Calculated properties

Within LAK on r2SCAN geometries, an O atom (bonded to 1 In and 2 Ga; 3.44 Å from the defect) at interstitial H (charge +1; as a hydroxyl; nearest metals In at 2.5 Å, Zn at 2.5 Å, Zn at 2.8 Å, In at 2.9 Å and In at 3.0 Å) in non-crystalline In–Ga–Zn oxide with [In]:[Ga]:[Zn] = 3:2:1 (remark: such values missed their lab check; a learned potential made the glass) is found to have a quadrupole coupling C_Q of ¹⁷O of 5.06 MHz.
SiH2Cl2* on Si-terminated RhSi(011) (MnP prototype, b < a < c) at a preadsorbed F coverage of 17.7 nm⁻² (1.58 nm² cell) was studied in r2SCAN+rVV10//rev-vdW-DF2 (remark: the same calculation in rev-vdW-DF2 missed its lab check on clean surfaces; the surface itself rearranges; the layer rearranges into a lower form than its reference; an adsorbed state may be short-lived; the layer has a lower arrangement that the search missed; may include a further rebuilding of the surface), where its adsorption energy (negative if bound) equals -0.36 eV and its change in adsorption energy from the clean surface (positive if weaker) equals 0.16 eV.
Within r2SCAN+rVV10//rev-vdW-DF2, the reaction (Cp)* → cyclo[CCHCHCHCH]* + H* on Al-terminated RuAl(100) precovered with 3.7 I per nm² (1.07 nm² cell) (remark: the same calculation in rev-vdW-DF2 missed its lab check on clean surfaces' barriers) is found to have an activation barrier from the adsorbed reactant of 2.15 eV, a reverse activation barrier from the separately adsorbed products of 1.58 eV and an energy of the transition state less that on the clean surface, both relative to the gas of 0.51 eV.
the gas-phase addition pathway from OsO4 + H2S to OsO3(OH)(SH) was studied in ωB97M-V//ωB97X-D3(BJ) (remark: not checked against measurements), where its activation enthalpy at 298 K (from separated reactants, singlet path) equals 122.4 kJ/mol.
The Ca(Al)–S(N) pair in 2H-AlN (charge +1, spin 1/2, about Cs symmetry, nucleus: Ca with 4 N at 2.16 to 2.47 Å and 1 S at 2.47 Å, part of the defect, 2.18 Å from the atom with the most spin) was studied in HSE06, where its quadrupole coupling eQVzz/h of ⁴³Ca equals 3.53 MHz, its field-gradient asymmetry η equals 0.65, its net spin on the atom (in its Voronoi cell) equals 0.046 electrons, its net s spin on the atom (in its PAW sphere) equals 0.002 electrons, its net p spin on the atom (in its PAW sphere) equals 0.016 electrons and its net d spin on the atom (in its PAW sphere) equals 0.029 electrons.
H3PO4 + Ge(OH)(GeH3)2(OGeH3) → P(O)(OH)2(OGe(OH)(GeH3)2) + GeH3(OH) in water (undissociated molecules at 1 mol/L in pure water, no explicit solvent) was studied in ωB97M-V/SMD//B3LYP-D4 (remark: checked against only a few measurements), where its Gibbs energy of reaction at 25 °C equals -19.0 kJ/mol and its electronic energy of reaction equals -27.0 kJ/mol.
Within HSE06, the Li(Ga)–Sc(Ga) pair in hexagonal GaN (charge -1, spin 1/2, about C1 symmetry, nucleus: Ga with 4 N at 1.93 to 1.95 Å, 1.94 Å from the atom with the most spin, the higher in isotropic coupling's size of 2 such) (remark: the isotropic part lacks core polarization) is found to have a principal ⁶⁹Ga hyperfine value (smallest in size) of -99.5 MHz, a principal ⁶⁹Ga hyperfine value (middle in size) of -100 MHz and a principal ⁶⁹Ga hyperfine value (largest in size) of -102 MHz.
V_Ga near the Al2O3/In0.5Ga0.5As(001) interface with As termination (2.4 Å into the In0.5Ga0.5As from interface 1, the upper As-terminated (001) face of In0.5Ga0.5As against Al2O3, at a site bonded to 4 As) was studied in HSE06 (remark: one site in one model; shallow levels aren't counted; the defect moves or rebonds away from this site; includes a wider rearrangement of the stack), where its stable charge with the Fermi level at the VBM of In0.5Ga0.5As equals 1 e and its stable charge with the Fermi level at the CBM of In0.5Ga0.5As equals -1 e.
The F(O)–Y(Zr) pair in m-ZrO2 (charge -1, spin 1/2, on the O site with 3 Zr at a mean 2.09 Å, about C1 symmetry, nucleus: Y with 6 O at 2.16 to 2.34 Å and 1 F at 2.24 Å, part of the defect, 4.24 Å from the atom with the most spin) was studied in DD-PBE0 on HSE06 geometries, where its net spin on the atom (in its Voronoi cell) equals 0.000 electrons.
the elementary step *CH3CH2CHC → *CH3CHCHC + *H on the Si/Ti-terminated (131) facet of TiSi2 (C54 structure, a < b < c) was studied in optB88-vdW//rev-vdW-DF2 (remark: the same calculation in rev-vdW-DF2 missed its lab check), where its activation barrier from the adsorbed reactant equals 0.42 eV.
Mo diffusion in bulk Ir was studied in PBEsol (remark: the same calculation in r2SCAN missed its lab check), where its activation energy including any defect formation equals 4.96 eV.
the bimolecular gas-phase exchange RuOF4 + AlI3 → RuOF3I + AlFI2 was studied in PW6B95-D3(BJ)//ωB97X-D3(BJ) (remark: not checked against measurements), where its transition-state enthalpy at 298 K (relative to the separated reactants, singlet path, step 2 of 2) equals -130.4 kJ/mol.
Within RPBE ΔSCF on r2SCAN+rVV10 geometries, a C atom (bonded to N and 3 C; one of 2 alike) of intact adsorbed SiH2(NHtBu)2 on Mo(110) (clean surface) (coverage 0.65 per nm²) (remark: not checked against measurements; at best metastable, as a reacted form is lower) is found to have a core-level C 1s binding-energy shift (relative to C bonded to N and 3 C in gaseous SiH2(NHtBu)2, after adding the adsorbate-free surface's work function) of -0.42 eV.
a P vacancy near the interface of pseudomorphic In0.5Ga0.5P on GaAs(001) (6.3 Å into the In0.5Ga0.5P from interface 1, at a site bonded to 2 Ga + 2 In) was studied in r2SCAN (remark: one site in one model; the same calculation in HSE06 missed its lab check), where its effective correlation energy U (charge 0) equals 0.04 eV and its effective correlation energy U (charge -1) equals 0.43 eV.
An O atom (neighbours Zn at 2.02 Å (which has 5 O), In at 2.12 Å (6 O), In at 2.12 Å (5 O), In at 2.33 Å (6 O)) in amorphous In-Ga-Zn oxide (In:Ga:Zn = 10:1:1) (defect-free, quenched sample 5, 1 eV broadening, energy scale calibrated to ZnO's measured peak) was studied in r2SCAN with a full core hole (remark: such values missed their lab check; a learned potential made the glass), where its onset of the O K-edge absorption (where the cross-section reaches 0.25 Mb) equals 531.60 eV, its centroid of the O K-edge absorption (over 528 to 548 eV) equals 538.32 eV, its peak energy of the O K-edge absorption (1st of 3 peaks) equals 533.1 eV, its peak energy of the O K-edge absorption (2nd of 3 peaks) equals 537.9 eV and its peak energy of the O K-edge absorption (3rd of 3 peaks) equals 544.4 eV.
The point defect Ba(In) in InAlP2 (space group P-4m2) was studied in G0W0 from r2SCAN + r2SCAN relaxation energies (remark: not converged with the cell's size; not checked against measurements), where its transition level above valence band (0/-1) equals 0.85 eV.